DFT results

Task: estimate the r²SCAN ΔSCF result for an In atom (with a share of the trapped electrons; neighbours O at 2.07, 2.21, 2.21, 2.38 and 2.42 Å; nearest metal Ga at 2.86 Å; 1.81 Å from the defect) at an O vacancy with one H 3.7 Å away (charge -1; as H on metal; the missing O was bonded to 4 In; the metals nearest to the vacant site are Ga at 1.7 Å, In at 1.7 Å, In at 1.8 Å, In at 3.2 Å and Zn at 3.6 Å) in amorphous In-Ga-Zn oxide (In:Ga:Zn = 4:1:1) (remark: not checked against measurements; a learned potential made the glass; it may ionize in a larger cell; metals trap two of the electrons, and in HSE06 such forms are almost never as stable as charge +1; without the cell's charged background, about 0.2 eV higher per unit of positive charge).
Answer: In 3d core-level binding energy shift relative to the In average in the defect-free film -0.12 eV

Q: What does r²SCAN ΔSCF give for an In atom (with a share of the trapped electrons; neighbours O at 2.11, 2.16, 2.16 and 2.20 Å; nearest metal Zn at 2.58 Å; 2.67 Å from the defect) at interstitial H (charge -1; as a hydroxyl; nearest metals Ga at 2.5 Å, In at 2.6 Å, In at 2.7 Å, Zn at 2.8 Å and In at 2.8 Å) in amorphous indium gallium zinc oxide with an atomic ratio of In:Ga:Zn = 3:1:1 (remark: not checked against measurements; a learned potential made the glass; it may ionize in a larger cell; metals trap two of the electrons, and in HSE06 such forms are almost never as stable as charge +1; without the cell's charged background, about 0.2 eV higher per unit of positive charge)?
A: The In 3d core-level binding energy shift relative to the In average in the defect-free film is -0.67 eV.

Task: estimate the r²SCAN ΔSCF result for an In atom (neighbours O at 2.04, 2.08, 2.18, 2.24, 2.27 and 2.53 Å; nearest metal In at 3.12 Å) in amorphous indium gallium zinc oxide with an atomic ratio of In:Ga:Zn = 10:1:1 (quenched, defect-free, sample ID 5) (remark: not checked against measurements; a learned potential made the glass).
Answer: In 3d core-level binding energy shift relative to the In average in the defect-free film -0.27 eV

Task: estimate the LAK ΔSCF on r²SCAN geometries result for an In atom (with a share of the trapped electrons; neighbours O at 2.11, 2.13 and 2.25 Å; nearest metal In at 2.80 Å; 1.73 Å from the defect) at an O vacancy (charge 0; the missing O was bonded to 3 In; nearest metals In at 1.7 Å, In at 2.3 Å, In at 2.5 Å, In at 3.0 Å and In at 3.2 Å) in amorphous In-Zn-O with In:Zn = 2:1 (remark: not checked against measurements; a learned potential made the glass; the structure isn't a minimum in HSE06).
Answer: In 3d core-level binding energy shift relative to the In average in the defect-free film -0.02 eV

Task: estimate the r²SCAN ΔSCF result for an In atom (with a share of the trapped electrons; neighbours O at 2.13, 2.14, 2.22 and 2.25 Å; H at 2.33 Å; nearest metal Ga at 2.62 Å; 1.63 Å from the defect) at an O vacancy holding one H (charge -1; as H on metal; the missing O was bonded to 2 In and 1 Ga; nearest metals In at 1.6 Å, Ga at 1.8 Å, In at 2.5 Å, Ga at 3.1 Å and Ga at 3.3 Å) in amorphous In-Ga-O with In:Ga = 1:2 (remark: not checked against measurements; a learned potential made the glass; metals trap two of the electrons, and in HSE06 such forms are almost never as stable as charge +1; without the cell's charged background, about 0.2 eV higher per unit of positive charge).
Answer: In 3d core-level binding energy shift relative to the In average in the defect-free film -0.52 eV

Task: estimate the r²SCAN ΔSCF result for an In atom (neighbours O at 2.11, 2.12, 2.12 and 2.13 Å; H at 2.05 Å; nearest metal In at 3.27 Å; 2.05 Å from the defect) at interstitial H (charge -1; as H on metal; nearest metals In at 2.0 Å, In at 2.1 Å, In at 2.4 Å, In at 2.8 Å and In at 3.3 Å) in In2O3 with an amorphous structure (remark: not checked against measurements; a learned potential made the glass; usually not the lowest form at this charge; without the cell's charged background, about 0.2 eV higher per unit of positive charge).
Answer: In 3d core-level binding energy shift relative to the In average in the defect-free film 0.30 eV

Task: estimate the r²SCAN ΔSCF result for a metal with a share of the trapped electrons at interstitial H (charge -1; with two electrons trapped on metals) in melt-quenched amorphous InGaZnO4 (quench rate 3 K/ps) (remark: not checked against measurements; a learned potential made the glass; without the cell's charged background, about 0.2 eV higher per unit of positive charge; most sites may ionize in a larger cell; some sites aren't minima in HSE06; most sites include a lasting rearrangement of the glass; most sites are probably less stable than at charge +1).
Answer: In 3d core-level shift (CLS) averaged over 33 In sites and referenced to the mean In binding energy in the defect-free film -0.50 eV, minimum In 3d core-level binding-energy shift over 33 In sites (relative to the In mean in the defect-free film) -1.22 eV, In 3d core-level binding energy shift relative to the In average in the defect-free film (maximum over 33 sites where the atom is In) -0.05 eV, mean shift in In 3d core-electron binding energy (ΔCEBE) across the 8 sites whose first coordination shell is 3 O, measured from the In average in the defect-free film -0.58 eV, mean shift in In 3d core-electron binding energy (ΔCEBE) across the 18 sites whose first coordination shell is 4 O, measured from the In average in the defect-free film -0.43 eV and mean shift in In 3d core-electron binding energy (ΔCEBE) across the 7 sites whose first coordination shell is 5 O, measured from the In average in the defect-free film -0.59 eV

Q: What does LAK ΔSCF on r²SCAN geometries give for an In atom (with a share of the trapped electrons; neighbours O at 2.11, 2.22 and 2.27 Å; nearest metal Zn at 2.72 Å; 1.88 Å from the defect) at an O vacancy holding one H (charge -1; as H on metal; the missing O was bonded to 3 In and 1 Zn; nearest metals Zn at 1.8 Å, In at 1.9 Å, Zn at 2.0 Å, In at 2.8 Å and In at 3.7 Å) in amorphous In-Zn-O with In:Zn = 1:3 (remark: not checked against measurements; a learned potential made the glass; it may ionize in a larger cell; metals trap two of the electrons, and in HSE06 such forms are almost never as stable as charge +1; includes a lasting rearrangement of the glass; without the cell's charged background, about 0.2 eV higher per unit of positive charge)?
A: The In 3d core-level binding energy shift relative to the In average in the defect-free film is -0.02 eV.

Q: What does LAK ΔSCF on r²SCAN geometries give for an In atom (with a share of the trapped electrons; neighbours O at 2.20, 2.21, 2.23, 2.25 and 2.25 Å; nearest metal In at 2.78 Å; 2.31 Å from the defect) at interstitial H (charge -1; as a hydroxyl; nearest metals Zn at 2.2 Å, In at 2.3 Å, In at 2.6 Å, In at 2.8 Å and In at 3.4 Å) in amorphous In-Zn-O with In:Zn = 5:1 (remark: not checked against measurements; a learned potential made the glass; it may ionize in a larger cell; metals trap two of the electrons, and in HSE06 such forms are almost never as stable as charge +1; without the cell's charged background, about 0.2 eV higher per unit of positive charge)?
A: The In 3d core-level binding energy shift relative to the In average in the defect-free film is -0.44 eV.

Task: estimate the HSE06 ΔSCF on r²SCAN geometries result for an In atom (with a share of the trapped electrons; neighbours O at 2.07, 2.12 and 2.17 Å; nearest metal In at 2.77 Å; 1.47 Å from the defect) at an O vacancy with one H 2.6 Å away (charge -1; as H on metal; the missing O was bonded to 3 In; the metals nearest to the vacant site are In at 1.5 Å, In at 2.0 Å, In at 2.3 Å, Ga at 3.1 Å and Zn at 3.2 Å) in amorphous indium gallium zinc oxide with an atomic ratio of In:Ga:Zn = 2:3:1 (remark: not checked against measurements; a learned potential made the glass; metals trap two of the electrons, and in HSE06 such forms are almost never as stable as charge +1; without the cell's charged background, about 0.2 eV higher per unit of positive charge).
Answer: In 3d core-level binding energy shift relative to the In average in the defect-free film -0.67 eV